Computed values

Y2Cu3GaGe4 (C222) was studied in DFT (r2SCAN), where its length of lattice vector a equals 5.779 Å, its unit-cell parameter b equals 5.798 Å and its c-axis length equals 10.33 Å.
Within DFT (r2SCAN), the Ti-Pt compound Ti<sub>2</sub>Pt<sub>3</sub> (Cmcm, orthorhombic) is found to have a length of lattice vector a of 14.18 Å, a unit-cell parameter b of 4.751 Å, a c-axis length of 4.628 Å, a ρ of 14.51 g/cm^3, a mean NN distance of 2.638 Å and a shortest nearest-neighbor distance of 2.616 Å.
Nitrogen at the oxygen position (N<sub>O</sub>) in Ti<sub>6</sub>CO<sub>2</sub> (P-31m, trigonal) (1 out of 6) was studied in DFT (r2SCAN), where its length of lattice vector a equals 5.195 Å, its c-axis length equals 4.793 Å, its mean distance between the dopant and its 6 nearest neighbours equals 2.096 Å and its relative change in mean atomic volume equals 0.107 %.
Within DFT (r2SCAN), Ga3PAsSb (P1) is found to have a length of lattice vector a of 4.054 Å, a unit-cell parameter b of 6.683 Å and a c-axis length of 10.73 Å.
ordered BeHg<sub>0.5</sub>Zn<sub>0.5</sub>Te<sub>2</sub> (P3m1, trigonal) was studied in hybrid DFT (HSE06), where its length of lattice vector a equals 4.208 Å, its c-axis length equals 14.10 Å, its ρ equals 6.101 g/cm^3, its mean NN distance equals 2.541 Å and its shortest nearest-neighbor distance equals 2.435 Å.
N substituting for C in YScCS (P63mc) (1 in 8) was studied in DFT (r2SCAN), where its length of lattice vector a equals 3.572 Å, its c-axis length equals 12.38 Å, its mean distance between the dopant and its 6 nearest neighbours equals 2.432 Å and its relative change in mean atomic volume equals -0.950 %.
V substituting for Al in Co2AlSi2 (P-3m1) (1 in 6) was studied in DFT (r2SCAN), where its length of lattice vector a equals 3.894 Å, its c-axis length equals 4.590 Å, its mean distance between the dopant and its 6 nearest neighbours equals 2.335 Å and its relative change in mean atomic volume equals 0.157 %.
Yttrium at the indium position (Y<sub>In</sub>) (site 1 of 2) in ordered In<sub>0.25</sub>Ga<sub>0.125</sub>Al<sub>0.625</sub>N (Cm, monoclinic) (1 out of 4) was studied in DFT (r2SCAN), where its length of lattice vector a equals 11.88 Å, its unit-cell parameter b equals 3.216 Å, its c-axis length equals 11.29 Å, its mean distance between the dopant and its 4 nearest neighbours equals 2.182 Å and its relative change in mean atomic volume equals 1.097 %.
Within DFT (r2SCAN), ordered CdSe<sub>0.5</sub>Te<sub>0.5</sub> (Cm, monoclinic) is found to have a length of lattice vector a of 16.59 Å, a unit-cell parameter b of 4.495 Å and a c-axis length of 7.753 Å.
A (110)-oriented film of Ta-Nb-V-W compound TaNbVW (approximately 11 Å thick) was studied in DFT-PBEsol, where its length of lattice vector a equals 4.487 Å, its unit-cell parameter b equals 6.345 Å, its mean NN distance equals 2.690 Å and its height difference Δz between the highest and lowest atoms equals 8.907 Å.
Phosphorus at the silicon position (P<sub>Si</sub>) (next to 4 Si) in GeSi<sub>2</sub> (P6<sub>3</sub>/mmc, hexagonal) (1 out of 24) was studied in DFT (r2SCAN), where its length of lattice vector a equals 3.885 Å, its c-axis length equals 19.13 Å, its mean distance between the dopant and its 4 nearest neighbours equals 2.353 Å and its relative change in mean atomic volume equals -0.396 %.
the Ru-Ir compound RuIr (P-3m1, trigonal) was studied in DFT (r2SCAN), where its length of lattice vector a equals 2.724 Å, its c-axis length equals 8.679 Å, its ρ equals 17.47 g/cm^3, its mean NN distance equals 2.641 Å and its shortest nearest-neighbor distance equals 2.607 Å.
Cadmium at the aluminum position (Cd<sub>Al</sub>) (next to 5 Al, 4 Co and 1 Sc) in Sc-Co-Al compound ScCo<sub>4</sub>Al<sub>8</sub> (Immm, orthorhombic) (1 out of 16) was studied in DFT (r2SCAN), where its length of lattice vector a equals 5.051 Å, its unit-cell parameter b equals 8.388 Å, its c-axis length equals 8.458 Å, its mean distance between the dopant and its 10 nearest neighbours equals 2.728 Å and its relative change in mean atomic volume equals 1.546 %.
Within DFT (r2SCAN), Ni substituting for Mn (site 2 of 3) in Mn4CrO8 (C2/m) (1 in 8) (remark: not the ground state) is found to have a length of lattice vector a of 10.29 Å, a unit-cell parameter b of 5.723 Å, a c-axis length of 5.899 Å, a mean distance between the dopant and its 6 nearest neighbours of 2.083 Å and a relative change in mean atomic volume of -2.956 %.
Indium at the mercury position (In<sub>Hg</sub>) in magnesium mercury zinc selenide (MgHgZnSe<sub>3</sub>) (P3m1, trigonal) (1 out of 4) was studied in DFT (r2SCAN), where its length of lattice vector a equals 4.204 Å, its c-axis length equals 10.37 Å, its mean distance between the dopant and its 4 nearest neighbours equals 2.635 Å and its relative change in mean atomic volume equals 1.366 %.
Barium at the scandium position (Ba<sub>Sc</sub>) in wolframite-type scandium orthoniobate (1 out of 4) was studied in hybrid DFT (HSE06), where its length of lattice vector a equals 4.889 Å, its unit-cell parameter b equals 5.834 Å, its c-axis length equals 5.272 Å, its mean distance between the dopant and its 6 nearest neighbours equals 2.599 Å and its relative change in mean atomic volume equals 8.028 %.
Within DFT (r2SCAN), the Ca-Mg-Sc compound CaMg<sub>5</sub>Sc<sub>4</sub> (P4/mmm, tetragonal) is found to have a length of lattice vector a of 3.653 Å and a c-axis length of 18.52 Å.
Zinc at the aluminum position (Zn<sub>Al</sub>) (site 1 of 2) in ordered AlTa<sub>0.5</sub>Nb<sub>0.5</sub>O<sub>4</sub> (Cm, monoclinic) (1 out of 8) was studied in DFT (r2SCAN), where its length of lattice vector a equals 12.24 Å, its unit-cell parameter b equals 3.777 Å, its c-axis length equals 6.486 Å, its mean distance between the dopant and its 6 nearest neighbours equals 2.027 Å and its relative change in mean atomic volume equals 1.189 %.
Within DFT (r2SCAN), copper at the cobalt position (Cu<sub>Co</sub>) in Hf-Co-Pt compound Hf<sub>5</sub>Co<sub>2</sub>Pt (Fmmm, orthorhombic) (1 out of 8) is found to have a length of lattice vector a of 8.967 Å, a unit-cell parameter b of 9.751 Å, a c-axis length of 13.23 Å, a mean distance between the dopant and its 9 nearest neighbours of 2.715 Å and a relative change in mean atomic volume of 0.592 %.
Bismuth at the tellurium position (Bi<sub>Te</sub>) in ordered PbS<sub>0.5</sub>Se<sub>0.25</sub>Te<sub>0.25</sub> (P-1, triclinic) (1 out of 4) was studied in DFT (r2SCAN), where its length of lattice vector a equals 4.352 Å, its unit-cell parameter b equals 7.539 Å, its c-axis length equals 15.11 Å, its mean distance between the dopant and its 6 nearest neighbours equals 3.180 Å and its relative change in mean atomic volume equals -0.235 %.
La substituting for Ba in Ba2Nb2O7 (C2/m) (1 in 6) was studied in DFT (r2SCAN), where its length of lattice vector a equals 7.906 Å, its unit-cell parameter b equals 10.39 Å, its c-axis length equals 5.464 Å, its mean distance between the dopant and its 6 nearest neighbours equals 2.435 Å and its relative change in mean atomic volume equals -2.374 %.
Within DFT (r2SCAN), Mg substituting for Au in Ra2AuInO4 (P4/mmm) (1 in 4) is found to have a length of lattice vector a of 4.240 Å, a c-axis length of 8.577 Å and a relative change in mean atomic volume of 0.654 %.
Within DFT (r2SCAN), selenium at the tellurium position (Se<sub>Te</sub>) in zirconium aluminum telluride (Zr<sub>6</sub>AlTe<sub>2</sub>) (P31m, trigonal) (1 out of 6) is found to have a length of lattice vector a of 7.561 Å, a c-axis length of 3.968 Å, a mean distance between the dopant and its 9 nearest neighbours of 2.928 Å and a relative change in mean atomic volume of -1.369 %.
Cr replacing Sn (CrSn) in stannite-type Cu₂HgSnTe₄ (sublattice concentration 1/4) was studied in DFT (r2SCAN), where its length of lattice vector a equals 6.232 Å, its c-axis length equals 12.26 Å, its mean distance between the dopant and its 4 nearest neighbours equals 2.638 Å and its relative change in mean atomic volume equals -1.750 %.
Within DFT (r2SCAN), C substituting for S (3-fold site) in chalcostibite CuSbS2 (Pnma) (6.25% C) is found to have a length of lattice vector a of 6.061 Å, a unit-cell parameter b of 3.755 Å and a c-axis length of 14.50 Å.
Within DFT (r2SCAN), a Br dopant on a S site in ZnCu₂GeS₂Te₂ (C2, no. 5) (sublattice concentration 1/8) is found to have a length of lattice vector a of 12.84 Å, a unit-cell parameter b of 5.653 Å, a c-axis length of 5.696 Å, a mean distance between the dopant and its 4 nearest neighbours of 2.647 Å and a relative change in mean atomic volume of 2.489 %.
Iron at the cobalt position (Fe<sub>Co</sub>) in rhodium cobalt sulfide (RhCo<sub>8</sub>S<sub>8</sub>) (I4/mmm, tetragonal) (1 out of 16) was studied in DFT (r2SCAN), where its length of lattice vector a equals 6.937 Å, its c-axis length equals 9.813 Å, its mean distance between the dopant and its 4 nearest neighbours equals 2.134 Å and its relative change in mean atomic volume equals 0.025 %.
Within DFT-PBEsol, germanium at the gallium position (Ge<sub>Ga</sub>) (site 4 of 4) in cadmium gallium bismuth sulfide (CdGa<sub>4</sub>Bi<sub>4</sub>S) (Cm, monoclinic) (1 out of 12) is found to have a length of lattice vector a of 7.723 Å, a unit-cell parameter b of 4.453 Å, a c-axis length of 17.97 Å, a mean distance between the dopant and its 4 nearest neighbours of 2.774 Å and a relative change in mean atomic volume of 0.786 %.
the V-Mo-Mn compound V<sub>2</sub>MoMn (Fm-3m, cubic) was studied in DFT (r2SCAN), where its length of lattice vector a equals 5.920 Å.
Within DFT (r2SCAN), Mo substituting for Zr (11-fold site) in Zr2Sn (P63/mmc) (1 in 24) is found to have a length of lattice vector a of 5.039 Å, a c-axis length of 5.970 Å, a mean distance between the dopant and its 11 nearest neighbours of 3.063 Å and a relative change in mean atomic volume of -0.948 %.
Within DFT (r2SCAN), the Sr-Pd-In compound SrPd<sub>4</sub>In<sub>6</sub> (I-42m, tetragonal) is found to have a length of lattice vector a of 7.039 Å and a c-axis length of 9.997 Å.
Cadmium at the zinc position (Cd<sub>Zn</sub>) in lutetium zinc oxide (Lu<sub>2</sub>ZnO<sub>4</sub>) (C2/m, monoclinic) (1 out of 4) was studied in hybrid DFT (HSE06), where its length of lattice vector a equals 13.32 Å, its unit-cell parameter b equals 3.465 Å, its c-axis length equals 9.772 Å, its mean distance between the dopant and its 2 nearest neighbours equals 2.007 Å and its relative change in mean atomic volume equals 1.100 %.